Computed values

crystal  symmetry  method  mean bond length at the Cd site for 4-fold coordination [angstrom]  mean bond length at the Hg site for 4-fold coordination [angstrom]
CdHg3SSe2Te  Cm, monoclinic  r2SCAN  2.676  2.694